Simulation summary

LDA+SOC gives the (10-10) surface of Y2FeCo3 in P63/mmc (4.4 Å film) (remark: doubtful: it includes the strain energy of another functional's geometry) a specific surface energy of 1.70 J m⁻².
r2SCAN gives the (101) surface plane of tetragonal Ir<sub>2</sub>Ni in I4/mmm (10.4 Å thin film) a specific surface energy of 2.79 J m⁻².
LDA predicts that the (10-10) surface plane of rhombohedral BaIrRh<sub>2</sub>In<sub>4</sub> in R-3m (6.5 Å thin film) (remark: doubtful: it includes the strain energy of another functional's geometry) has a specific surface energy of 1.47 J m⁻².
HISS gives the (11-20) surface of Mo2AlC in R3m (6.0 Å film) (remark: doubtful: it includes the strain energy of another functional's geometry) a specific surface energy of 2.80 J m⁻².
r2SCAN predicts that the (010) surface plane of monoclinic Bi<sub>3</sub>SeS<sub>3</sub> in P2<sub>1</sub>/m (9.6 Å thin film) has a specific surface energy of 0.20 J m⁻².
r2SCAN+SOC gives the (110) surface plane of cubic La<sub>2</sub>RuPd in Fm-3m (10.1 Å thin film) (remark: doubtful: it includes the strain energy of another functional's geometry) a specific surface energy of 0.78 J m⁻².
HSE06 gives the (100) surface of La2Mn2O3Se2 in I4/mmm (8.1 Å film) (remark: not the ground state; doubtful: it includes the strain energy of another functional's geometry) a specific surface energy of 1.32 J m⁻².
r2SCAN+SOC predicts that the (100) surface plane of tetragonal ordered In<sub>0.4</sub>Ga<sub>0.6</sub>P in I-4m2 (5.9 Å thin film) (remark: doubtful: it includes the strain energy of another functional's geometry) has a specific surface energy of 0.86 J m⁻².